Computed values

A Sn atom (bonded to 4 O, and to Cu of the surface) of intact adsorbed Sn(OMe)4 on adsorbate-free Cu(111) (areal coverage of 1.14 per square nanometer) was studied in PBEsol ΔSCF on r²SCAN+rVV10 geometries (remark: not checked against measurements; partly dissociated, with a bond stretched by over 18%), where its core-level Sn 3d5/2 binding-energy shift (relative to Sn bonded to 4 O in gaseous Sn(OMe)4, after adding the adsorbate-free surface's work function) equals -2.39 eV.